{"formula": "bimolecular gas-phase exchange AlH(CH3)Cl + SiH4 → AlH2Cl + SiH3CH3", "xc": "transition-state theory with Eckart tunneling on ωB97M-V//ωB97X-D3(BJ)", "remark": "not checked against measurements", "log10 of the reaction probability per collision (100 °C, high-pressure limit)": -19.5, "log10 of the reaction probability per collision (200 °C, high-pressure limit)": -16.4, "log10 of the reaction probability per collision (300 °C, high-pressure limit)": -14.4, "log10 of the reaction probability per collision (400 °C, high-pressure limit)": -12.9}
{"formula": "the third transition state in the aqueous cleavage of the Si-N bond of Si(NH2)2-NH in the ring Si(NH2)2NH(SiH2NH)3 (a cluster model of silicon nitride) by water", "case": "3 further explicit waters, in pure water, associative path; at this point: H transfer", "xc": "ωB97M-V/SMD//B3LYP-D4", "Si-N Wiberg bond order (bond to the leaving group)": 0.39, "intrinsic atomic orbital charge on the central Si [e]": 1.72, "intrinsic atomic orbital charge on the leaving N [e]": -0.94}
{"formula": "Si(111)–Si3N4 interface", "case": "interstitial H (charge +1; 3.3 Å into the amorphous Si3N4 from the interface; nearest its centre are H at 0.0 Å, N at 1.0 Å and H at 1.6 Å) in a stack", "xc": "PBEsol on HSE06 geometries", "remark": "atoms' shifts narrowly missed their lab check; one small model of the interface", "initial-state N 1s binding-energy shift caused by the defect (one atom 1.0 Å from the defect's centre) [eV]": 2.73, "initial-state N 1s binding-energy shift caused by the defect (one atom 2.2 Å from the defect's centre) [eV]": 0.64, "initial-state Si 2p binding-energy shift caused by the defect (one atom 2.3 Å from the defect's centre) [eV]": 1.04, "initial-state Si 2p binding-energy shift caused by the defect (one atom 2.4 Å from the defect's centre) [eV]": 1.04, "initial-state Si 2p binding-energy shift caused by the defect (one atom 2.6 Å from the defect's centre) [eV]": 0.40, "initial-state N 1s binding-energy shift caused by the defect (one atom 2.7 Å from the defect's centre) [eV]": 0.48}
{"formula": "gas-phase conversion of Al(C2H5)I2 to AlI3 via protonolysis by HI with release of C2H6", "xc": "ωB97X-D3(BJ)", "reaction entropy at 298 K and 1 bar [J/(mol K)]": -15.5, "zero-point contribution to the reaction enthalpy [kJ/mol]": 14.4}
{"formula": "Ru at the Σ9 symmetric tilt grain boundary with [1-10] tilt axis and (221) habit plane in fcc Rh", "case": "1 solute atom per 0.87 nm²", "xc": "DFT (PBEsol)", "remark": "the same calculation in r2SCAN missed its lab check", "segregation energy from a substitutional site in bulk Rh (negative if bound) (most stable site) [eV]": -0.05}
{"formula": "substitutional nitrogen (N_O) near the interface in an amorphous SiO2-on-InGaZnO4 stack, both layers amorphous", "case": "2.5 Å into the amorphous InGaZnO4 from interface 1, at a site bonded to 1 Ga + 1 In + 1 Zn, Fermi level at the VBM of amorphous InGaZnO4, against N2 molecules and O2 molecules", "xc": "HISS", "remark": "one site in one model; a nearby site is lower; a lower state of another sort isn't counted; includes a wider rearrangement of the stack; not converged with the cell's size; an unsure charge correction; not checked against measurements", "formation energy (charge +4) [eV]": -4.07}
{"formula": "a regular Ge-Ge bond with added N near the interface of GeO2 on Ge(001)", "case": "1.1 Å into the Ge from interface 1", "xc": "HISS", "remark": "one site in one model; a metastable level in HSE06; the defect moves or rebonds away from this site; includes a wider rearrangement of the stack; the same calculation in HSE06 missed its lab check", "transition level above valence band of Ge (+1/0) [eV]": 0.47}
{"formula": "hydroxylated anatase TiO2 (001) facet with 4.7 singly coordinated OH groups per nm²", "case": "Ti atom (in F2HOTi; bonded to 2 F and O, and to 2 O of the surface) of the adsorbed product of the step O-TiF3* + H2O → O-TiF2(OH)* + HF (earlier: TiF4 binds at O-H and loses F as HF), adsorption density 0.78 nm⁻²", "xc": "PBEsol ΔSCF on r²SCAN+rVV10 geometries", "remark": "not checked against measurements; the real surface's full reconstruction is left out; the product may have lower forms; less sure, as electrons probably drifted into a level that the hole pulls down; less sure for a transition metal in a compound", "core-level Ti 2p3/2 binding-energy shift (relative to Ti bonded to 4 F in gaseous TiF4) [eV]": -3.54}
{"formula": "bare RuAl(110)", "case": "C atom (bonded to H and 2 C, and to Ru of the surface; one of 4 alike) of intact adsorbed (benzene)(1,3-cyclohexadiene)ruthenium, coverage 1.00 per nm²", "xc": "PBEsol ΔSCF on r²SCAN+rVV10 geometries", "remark": "its lab check passed, but had no case like this; partly dissociated, with a bond stretched by over 18%; at best metastable, as a reacted form is lower", "core-level C 1s binding energy (from the Fermi level, calibrated to one measured line) [eV]": 284.08}
{"formula": "amorphous In-Zn oxide (In:Zn = 5:1)", "case": "O atom (neighbours In at 2.10 Å (which has 5 O), In at 2.12 Å (5 O), In at 2.30 Å (6 O), In at 2.31 Å (5 O); 2.43 Å from the defect) at an O vacancy (charge 0; the missing O was bonded to 4 In; nearest metals In at 1.9 Å, In at 2.3 Å, In at 2.5 Å, In at 2.7 Å and Zn at 3.1 Å)", "xc": "DFT (r2SCAN)", "remark": "such values missed their lab check; a learned potential made the glass; it may ionize in a larger cell", "quadrupole coupling C_Q of ¹⁷O [MHz]": 2.43, "field-gradient asymmetry η": 0.01}
{"formula": "Si", "case": "Co_i, charge 0, spin 1/2, about D3d symmetry, nucleus: Si with 4 Si at 2.35 to 2.36 Å, 3.55 Å from the atom with the most spin, mean of 6 alike", "xc": "hybrid DFT (HSE06)", "remark": "not HSE06's ground state", "net spin on the atom (in its Voronoi cell) [electrons]": -0.001}
{"formula": "gas-phase electron-impact dissociative ionization LaCl2(NiPr2) + e⁻ → Cl⁺ + LaCl(NiPr2) + 2e⁻", "xc": "B2GP-PLYP-D3(BJ)//ωB97X-D3(BJ)", "remark": "not checked against measurements", "thermochemical threshold energy at 0 K [eV]": 18.26}
{"formula": "bare β-Si3N4 (0001) surface", "case": "C atom (in C9H24HfN3; bonded to 3 H, N and Hf) of the adsorbed product of the step Hf(NEtMe)4 → Hf(NEtMe)3* + NEtMe*, adsorption density 0.67 nm⁻²", "xc": "HSE06 ΔSCF on r²SCAN+rVV10 geometries", "remark": "not checked against measurements; the surface is metastable, as it has a lower form; the product may have lower forms", "core-level C 1s binding-energy shift (relative to C bonded to 3 H and N in gaseous Hf(NEtMe)4, a mean over 4 such atoms) [eV]": 1.95}
{"formula": "(101)-oriented alpha-cristobalite SiO2 with 4.9 Q3 Si-OH surface sites per nm²", "case": "band of the rock of CH3 bonded to N (mixed with the antisymmetric deformation of CH3 bonded to N; Si-N stretch of N bonded to two C and Si; the highest in wavenumber of 4 such; one mode per cell) at the reacting site after the step O-SiMe3* + SiH(NMe2)3 → O-SiH(NMe2)2* + SiMe3(NMe2) (earlier: SiMe3(NMe2) binds at O-H and loses NMe2 as HNMe2), in-plane cell area of 1.6 nm²", "xc": "DFT (PBEsol)", "remark": "not checked against measurements; the product may have lower forms; rough, from few k-points", "infrared intensity (per cell, summed over both in-plane directions) [km/mol]": 69}
{"formula": "wurtzite ZnO", "sg": "P63mc", "case": "Ag on Zn's site next to interstitial Li, charge +1, spin 1/2, about Cs symmetry, nucleus: O with 1 Li at 1.83 Å, 3 Zn at 1.98 to 2.03 Å and 1 Ag at 2.38 Å, 2.38 Å from the atom with the most spin, mean of 2 alike", "xc": "r²SCAN on HSE06 geometries", "quadrupole coupling eQVzz/h of ¹⁷O [MHz]": 1.33, "net spin on the atom (in its Voronoi cell) [electrons]": 0.076}
{"formula": "bare WC(0001), ending in W", "case": "ordered monolayer of the phosphonic acid C8H19O3P (R-PO(OH)2 → RPO3H* + ½ H2, R = octyl), 4.55 molecules/nm², 1 per cell", "xc": "optB88-vdW on rev-vdW-DF2 geometries", "remark": "not checked against measurements", "reaction energy per molecule (from the uncoated surface and the gas, negative if favourable) [eV]": -3.89}
{"formula": "tetragonal HfSiO4", "sg": "I41/amd", "case": "F_O–Ti_Hf center, charge 0, spin 1/2, about Cs symmetry, nucleus: Ti with 7 O at 2.01 to 2.33 Å, part of the defect and with the most spin", "xc": "hybrid DFT (HSE06)", "remark": "transition-metal guests' couplings missed their lab check; much of the isotropic part may be the PAW potential's error; the orbital term is left out, and may be large", "isotropic ⁴⁷Ti hyperfine coupling a [MHz]": 46.3}
{"formula": "α-Al2O3", "sg": "R-3c", "case": "C_Al, net magnetization 0 μB (q = +1), 1 μB (q = 0)", "xc": "HISS", "remark": "such values missed their lab check", "emission width at 0 K (electron capture at charge +1) [eV]": 0.83, "emission width at 0 K (hole capture at charge 0) [eV]": 1.03}
{"formula": "P_Zr in a-Zr41Si11N48", "case": "site average", "xc": "PBEsol on r²SCAN geometries", "remark": "not checked against measurements; a learned potential made the glass; some hops don't start from their lowest state; sites were chosen for an easy hop of the host's atom", "barrier to hop into a neighbouring Zr vacancy [eV]": 1.03}
{"formula": "Cu", "sg": "Fm-3m", "case": "ordered alloy with Te on 1 of 16 Cu sites, charge-neutral Cu15Te supercell (Im-3m) under uniaxial tensile stress along [110]", "xc": "DFT (r2SCAN)", "volume change (at 1% tensile strain) [%]": 0.2, "volume change (at 2.5% tensile strain) [%]": 0.6, "volume change (at 5% tensile strain) [%]": 1.0, "volume change (at 6.2% tensile strain) [%]": 1.1, "volume change (at 7.5% tensile strain) [%]": 1.2, "volume change (at 8.8% tensile strain) [%]": 1.2}
{"formula": "thermal atomic layer deposition of Co on Co(0001) using bis(ethylcyclopentadienyl)cobalt followed by H2O2", "case": "doses: 10 Pa for 2 s then 100 Pa for 10 s, with 5 s purges", "xc": "a mean-field microkinetic model on r²SCAN+rVV10//rev-vdW-DF2 (worse than guessing on published processes)", "remark": "this model missed its lab check; the model has no sink for the precursor's carbon, so any that stays limits growth; saturation is unsure, as dense layers rebuild the surface; self-limited growth", "net Co growth per cycle (400 °C) [atoms/nm²]": 1.2}
{"formula": "HfO2:(Al,P) in the polar Pca2₁ phase, on 3.12% and 3.12% of cation sites respectively", "case": "stress-free, one Hf30AlPO64 SQS, homogeneous ferroelectric reversal, oxygen shifting across the cation planes via the Pbcm phase", "xc": "r²SCAN+rVV10", "remark": "a more distorted form of the stress-free polar phase is lower", "volume per cation site (at the transition state) [Å³]": 32.27, "calculated band gap (at the transition state) [eV]": 4.4}
{"formula": "amorphous In-Ga-Zn-O (In:Ga:Zn = 1:3:6)", "case": "O atom (bonded to 1 Ga and 3 Zn; 2.83 Å from the defect) at an O vacancy holding one H (charge -1; as H on metal; the missing O was bonded to 2 Ga and 2 Zn; nearest metals Zn at 1.8 Å, Zn at 2.2 Å, Ga at 2.7 Å, Ga at 3.1 Å and Ga at 3.4 Å)", "xc": "DFT (r2SCAN)", "remark": "such values missed their lab check; a learned potential made the glass; it may ionize in a larger cell; metals trap two of the electrons, and in HSE06 such forms are almost never as stable as charge +1; the sign means little, as η is near 1", "quadrupole coupling C_Q of ¹⁷O [MHz]": -2.18, "field-gradient asymmetry η": 0.90}
{"formula": "In-Zn-O in the amorphous phase (In:Zn at. ratio 1:5)", "case": "Zn atom (bonded to 4 O; 3.20 Å from the defect) at two interstitial H from a split H2 (charge 0; as one H on metal and a hydroxyl; the metals nearest to either H are Zn at 1.6 Å, Zn at 2.4 Å, Zn at 2.5 Å, In at 2.6 Å and In at 2.7 Å)", "xc": "DFT (r2SCAN)", "remark": "such values missed their lab check; a learned potential made the glass; includes a lasting rearrangement of the glass", "quadrupole coupling C_Q of ⁶⁷Zn [MHz]": 27.4, "field-gradient asymmetry η": 0.43}